Within DD-r2SCAN, the (C_O + Cl_O) complex in α-Al₂O₃ (in its lowest form at each charge) (remark: not checked against measurements) is found to have a min eig(Pij), elastic dipole tensor, q = +1, EF − E_VBM = 0 (positive for expansion) of 15.3 eV, an elastic dipole P_mid (intermediate eigenvalue, positive for outward expansion of the crystal), charge +1, EF = VBM of 26.4 eV and a maximum eigenvalue of the elastic dipole tensor Pij for q = +1 and EF = E_VBM (positive = expansive) of 41.0 eV.

The (Si_Ga + V_Ga) complex in zinc-blende GaAs (F-43m) (in its lowest form at each charge) was studied in HSE06 (remark: the spin is unsure), where its lowest principal elastic dipole moment at charge 0 (positive sign: defect expands the lattice) equals -9.5 eV, its intermediate eigenvalue of the elastic dipole tensor in charge state 0 (positive for lattice expansion) equals -9.2 eV and its highest principal component of the elastic dipole tensor, P_max (charge state 0, positive for expansion of the host) equals -3.1 eV.

Within PBEsol, Asᵢ in cubic GaP (in the lowest form on its migration path) (remark: a rival form or path lies close; not checked against measurements) is found to have a min eig(Pij), elastic dipole tensor, q = +1, EF − E_VBM = 0 (positive for expansion) of 9.1 eV, an elastic dipole P_mid (intermediate eigenvalue, positive for outward expansion of the crystal), charge +1, EF = VBM of 11.8 eV and a maximum eigenvalue of the elastic dipole tensor Pij for q = +1 and EF = E_VBM (positive = expansive) of 21.9 eV.

The (In_Sn + In_Sn) complex in rutile SnO₂ (in its lowest form at each charge) was studied in DD-r2SCAN (remark: the supercell may bias an open shell's anisotropy; not checked against measurements), where its lowest principal elastic dipole moment at charge 0 (positive sign: defect expands the lattice) equals 3.1 eV, its intermediate eigenvalue of the elastic dipole tensor in charge state 0 (positive for lattice expansion) equals 17.6 eV and its highest principal component of the elastic dipole tensor, P_max (charge state 0, positive for expansion of the host) equals 25.3 eV.

Ni on Zn's site in ZnTe (F-43m) (in its lowest form at each charge) was studied in DD-r2SCAN (remark: not checked against measurements), where its min eig(Pij), elastic dipole tensor, q = -1, EF − E_VBM = 0 (positive for expansion) equals -3.9 eV, its elastic dipole P_mid (intermediate eigenvalue, positive for outward expansion of the crystal), charge -1, EF = VBM equals -2.1 eV and its maximum eigenvalue of the elastic dipole tensor Pij for q = -1 and EF = E_VBM (positive = expansive) equals -2.1 eV.

Within HSE06, Agᵢ in rhombohedral LaAlO₃ (R-3c) (in the lowest form on its migration path) (remark: rough, as the host's stress is far from linear; a rival form or path lies close; not checked against measurements) is found to have a min eig(Pij), elastic dipole tensor, q = +1, EF − E_VBM = 0 (positive for expansion) of 23.6 eV, an elastic dipole P_mid (intermediate eigenvalue, positive for outward expansion of the crystal), charge +1, EF = VBM of 27.8 eV and a maximum eigenvalue of the elastic dipole tensor Pij for q = +1 and EF = E_VBM (positive = expansive) of 38.3 eV.

The (In_Hf + Hᵢ) complex in monoclinic HfO₂ (P2₁/c) (in its lowest form at each charge) was studied in HSE06 (remark: the pair may not be bound; not checked against measurements), where its min eig(Pij), elastic dipole tensor, q = -2, EF − E_VBM = 0 (positive for expansion) equals 2.2 eV, its elastic dipole P_mid (intermediate eigenvalue, positive for outward expansion of the crystal), charge -2, EF = VBM equals 6.9 eV and its maximum eigenvalue of the elastic dipole tensor Pij for q = -2 and EF = E_VBM (positive = expansive) equals 17.0 eV.

The (Mg_Si + Sn_Si) complex in α-quartz SiO₂ (in its lowest form at each charge) was studied in HSEsol (remark: the supercell may bias an open shell's anisotropy; not checked against measurements), where its min eig(Pij), elastic dipole tensor, q = -1, EF − E_VBM = 0 (positive for expansion) equals -6.0 eV, its elastic dipole P_mid (intermediate eigenvalue, positive for outward expansion of the crystal), charge -1, EF = VBM equals 2.1 eV and its maximum eigenvalue of the elastic dipole tensor Pij for q = -1 and EF = E_VBM (positive = expansive) equals 11.6 eV.

The (Be_Ga + Hf_Ga) complex in beta-Ga₂O₃ (C2/m) (in its lowest form at each charge) was studied in HSE06 (remark: not checked against measurements), where its lowest principal elastic dipole moment at charge 0 (positive sign: defect expands the lattice) equals -2.2 eV, its intermediate eigenvalue of the elastic dipole tensor in charge state 0 (positive for lattice expansion) equals -1.3 eV and its highest principal component of the elastic dipole tensor, P_max (charge state 0, positive for expansion of the host) equals -0.4 eV.

Within DD-r2SCAN, Ca on Zr's site next to Ta on Zr's site in monoclinic ZrO2 (P21/c) (in its lowest form at each charge) (remark: the supercell may bias an open shell's anisotropy; not checked against measurements) is found to have a min eig(Pij), elastic dipole tensor, q = -2, EF − E_VBM = 0 (positive for expansion) of 2.7 eV, an elastic dipole P_mid (intermediate eigenvalue, positive for outward expansion of the crystal), charge -2, EF = VBM of 5.0 eV and a maximum eigenvalue of the elastic dipole tensor Pij for q = -2 and EF = E_VBM (positive = expansive) of 13.7 eV.

Within r2SCAN, the (Li_Al + Li_Al) complex in wurtzite AlN (P6₃mc) (in its lowest form at each charge) (remark: the pair may not be bound; not checked against measurements) is found to have a min eig(Pij), elastic dipole tensor, q = -3, EF − E_VBM = 0 (positive for expansion) of -12.2 eV, an elastic dipole P_mid (intermediate eigenvalue, positive for outward expansion of the crystal), charge -3, EF = VBM of 23.4 eV and a maximum eigenvalue of the elastic dipole tensor Pij for q = -3 and EF = E_VBM (positive = expansive) of 23.8 eV.

Within r2SCAN, the (Ga_Mg + V_O) complex in rock-salt MgO (in its lowest form at each charge) (remark: the supercell may bias an open shell's anisotropy; not checked against measurements) is found to have a lowest principal elastic dipole moment at charge 0 (positive sign: defect expands the lattice) of 5.0 eV, an intermediate eigenvalue of the elastic dipole tensor in charge state 0 (positive for lattice expansion) of 8.3 eV and a highest principal component of the elastic dipole tensor, P_max (charge state 0, positive for expansion of the host) of 8.3 eV.

Interstitial K in cubic Sc2O3 (Ia-3) (in the lowest form on its migration path) was studied in HSE06 (remark: a rival form or path lies close; not checked against measurements), where its min eig(Pij), elastic dipole tensor, q = +1, EF − E_VBM = 0 (positive for expansion) equals 18.8 eV, its elastic dipole P_mid (intermediate eigenvalue, positive for outward expansion of the crystal), charge +1, EF = VBM equals 18.8 eV and its maximum eigenvalue of the elastic dipole tensor Pij for q = +1 and EF = E_VBM (positive = expansive) equals 19.4 eV.

Interstitial Ru in HfSiO4 (I41/amd) (in the lowest form on its migration path) was studied in r2SCAN (remark: the supercell may bias an open shell's anisotropy; not checked against measurements), where its min eig(Pij), elastic dipole tensor, q = +1, EF − E_VBM = 0 (positive for expansion) equals 7.7 eV, its elastic dipole P_mid (intermediate eigenvalue, positive for outward expansion of the crystal), charge +1, EF = VBM equals 13.6 eV and its maximum eigenvalue of the elastic dipole tensor Pij for q = +1 and EF = E_VBM (positive = expansive) equals 18.2 eV.

Within HSE06, the (Se_Si + Fᵢ) complex in diamond cubic Si (in its lowest form at each charge) is found to have a min eig(Pij), elastic dipole tensor, q = +1, EF − E_VBM = 0 (positive for expansion) of 4.5 eV, an elastic dipole P_mid (intermediate eigenvalue, positive for outward expansion of the crystal), charge +1, EF = VBM of 4.5 eV and a maximum eigenvalue of the elastic dipole tensor Pij for q = +1 and EF = E_VBM (positive = expansive) of 21.6 eV.

Within PBEsol, interstitial Ar in Si2N2O (Cmc21) (in the lowest form on its migration path) (remark: not checked against measurements) is found to have a lowest principal elastic dipole moment at charge 0 (positive sign: defect expands the lattice) of 9.4 eV, an intermediate eigenvalue of the elastic dipole tensor in charge state 0 (positive for lattice expansion) of 11.3 eV and a highest principal component of the elastic dipole tensor, P_max (charge state 0, positive for expansion of the host) of 14.0 eV.

Within HSE06, the (Ga_Ge + Sb_Ge) complex in diamond-cubic Ge (in its lowest form at each charge) is found to have a lowest principal elastic dipole moment at charge 0 (positive sign: defect expands the lattice) of 5.1 eV, an intermediate eigenvalue of the elastic dipole tensor in charge state 0 (positive for lattice expansion) of 5.4 eV and a highest principal component of the elastic dipole tensor, P_max (charge state 0, positive for expansion of the host) of 5.4 eV.

Within HSE06, the (La_Zr + V_O) complex in zircon (ZrSiO₄) (in its lowest form at each charge) (remark: the supercell may bias an open shell's anisotropy; not checked against measurements) is found to have a min eig(Pij), elastic dipole tensor, q = -2, EF − E_VBM = 0 (positive for expansion) of 15.1 eV, an elastic dipole P_mid (intermediate eigenvalue, positive for outward expansion of the crystal), charge -2, EF = VBM of 22.7 eV and a maximum eigenvalue of the elastic dipole tensor Pij for q = -2 and EF = E_VBM (positive = expansive) of 29.2 eV.

A substitutional vanadium impurity next to a monovacancy in bcc W (in the lowest form on its migration path) was studied in RPBE (remark: a rival form or path lies close; the same calculation in PBEsol missed its lab check), where its minimum principal component of the elastic dipole tensor (positive = expansive) equals -14.4 eV, its median of the three elastic dipole tensor eigenvalues (positive when the crystal tends to expand) equals -14.3 eV and its largest principal value of the elastic dipole tensor (positive for lattice expansion) equals -13.9 eV.

The (Na_Zn + V_Zn) complex in zinc-blende ZnS (F-43m) (in its lowest form at each charge) was studied in HSE06 (remark: the pair may not be bound; not checked against measurements), where its min eig(Pij), elastic dipole tensor, q = -3, EF − E_VBM = 0 (positive for expansion) equals 2.0 eV, its elastic dipole P_mid (intermediate eigenvalue, positive for outward expansion of the crystal), charge -3, EF = VBM equals 3.3 eV and its maximum eigenvalue of the elastic dipole tensor Pij for q = -3 and EF = E_VBM (positive = expansive) equals 4.1 eV.

Within r2SCAN, the (V_Ga + V_Sb) complex in zinc-blende GaSb (in its lowest form at each charge) (remark: not checked against measurements) is found to have a lowest principal elastic dipole moment at charge 0 (positive sign: defect expands the lattice) of -2.6 eV, an intermediate eigenvalue of the elastic dipole tensor in charge state 0 (positive for lattice expansion) of 1.0 eV and a highest principal component of the elastic dipole tensor, P_max (charge state 0, positive for expansion of the host) of 1.0 eV.

Within HSE06, the (B_Be + Li_Be) complex in wurtzite BeO (in its lowest form at each charge) (remark: the pair may not be bound; not checked against measurements) is found to have a min eig(Pij), elastic dipole tensor, q = -2, EF − E_VBM = 0 (positive for expansion) of 4.5 eV, an elastic dipole P_mid (intermediate eigenvalue, positive for outward expansion of the crystal), charge -2, EF = VBM of 16.5 eV and a maximum eigenvalue of the elastic dipole tensor Pij for q = -2 and EF = E_VBM (positive = expansive) of 27.5 eV.

Within HSE06, the (In_C + V_C) complex in cubic diamond (C) (in the lowest form on its migration path) (remark: depends on the cell's size; the same calculation in r2SCAN missed its lab check) is found to have a min eig(Pij), elastic dipole tensor, q = -2, EF − E_VBM = 0 (positive for expansion) of 6.1 eV, an elastic dipole P_mid (intermediate eigenvalue, positive for outward expansion of the crystal), charge -2, EF = VBM of 42.0 eV and a maximum eigenvalue of the elastic dipole tensor Pij for q = -2 and EF = E_VBM (positive = expansive) of 49.1 eV.

Sr on La's site next to Zr on La's site in hexagonal La2O3 (P-3m1) (in its lowest form at each charge) was studied in HSE06 (remark: not checked against measurements), where its lowest principal elastic dipole moment at charge 0 (positive sign: defect expands the lattice) equals -7.9 eV, its intermediate eigenvalue of the elastic dipole tensor in charge state 0 (positive for lattice expansion) equals -3.6 eV and its highest principal component of the elastic dipole tensor, P_max (charge state 0, positive for expansion of the host) equals -1.7 eV.